Computed values

chalcopyrite MgSnAs2 by PET-OMAD-S (machine-learned potential) → highest Gamma-point phonon wavenumber of the calculated cell 280.5 cm-1
monoclinic MgVO2 [C2/m], +2% strain along [100], no Poisson relaxation by DFT (PBEsol) → highest Gamma-point phonon wavenumber of the calculated cell 548.7 cm-1, largest atomic spin magnetic moment 2.218 μB, total energy per atom referenced to zero strain 3.149 meV per atom, axial stress under uniaxial loading (tensile positive) 5.764 GPa
3R-InCuO2 by DFT (PBEsol) → highest Gamma-point phonon wavenumber of the calculated cell 658.8 cm-1
orthorhombic NaLiClBr [Pmm2] by PET-OMAD-S (machine-learned potential) → highest Gamma-point phonon wavenumber of the calculated cell 324.5 cm-1, Li2ClBr–Na2ClBr mixing energy (P-4m2 endmembers as reference) 9.992 meV per atom
cubic Mg3NSb [Pm-3m] by r2SCAN meta-GGA → highest Gamma-point phonon wavenumber of the calculated cell 461.8 cm-1
monoclinic Rb2PdCdHgCl8 [Cm] by r2SCAN+D3(BJ)-ATM → highest Gamma-point phonon wavenumber of the calculated cell 335.7 cm-1
triclinic La4Lu3ScO12 [P-1] by PET-OMAD-S+D3(BJ) (machine-learned potential) → highest Gamma-point phonon wavenumber of the calculated cell 575.0 cm-1, LaLuO3–LaScO3 mixing energy (Pnma endmembers as reference) 0.747 meV per atom
orthorhombic BaSr2SiO5 [Fmmm] by r2SCAN+D3(BJ) → highest Gamma-point phonon wavenumber of the calculated cell 930.8 cm-1
orthorhombic MgMnPt2 [Pmmm], at p = 3 GPa by SevenNet-0 (machine-learned potential) → highest Gamma-point phonon wavenumber of the calculated cell 277.8 cm-1
monoclinic La2YCu3O6 [C2/m] by r2SCAN meta-GGA → highest Gamma-point phonon wavenumber of the calculated cell 663.5 cm-1, LaCuO2–YCuO2 mixing energy (R-3m endmembers as reference) 8.320 meV per atom
trigonal RbK2Nb3O9 [P3m1] by r2SCAN meta-GGA → highest Gamma-point phonon wavenumber of the calculated cell 875.2 cm-1, KNbO3–RbNbO3 mixing energy (R3m endmembers as reference) 2.388 meV per atom
tetragonal ScNbO4 [I41/a] by MACE-MPA-0 (machine-learned potential) → highest Gamma-point phonon wavenumber of the calculated cell 757.7 cm-1